## α-quartz silicon(IV) oxide (space group P3_221), carbon-gallium pair (CSi–GaSi), charge -1, C1 symmetry, local vibrational mode: the 3rd highest of 5, in a phonon gap
RPBE at r2SCAN's lattice results
remark: its lab check passed, but had no case like this
harmonic wavenumber: 910 cm^-1

## (2×1) Si(001) with H termination everywhere else, band of the umbrella of GeH3 bonded to Si (2 modes per cell) at the reacting site after the step Ge2H6(g) → GeH3* + GeH3* (at the two atoms of one dimer (bare Si and bare Si)), 2.4 nm² cell
PBEsol results
remark: the product may have lower forms
intensity-weighted average harmonic wavenumber: 734 cm^-1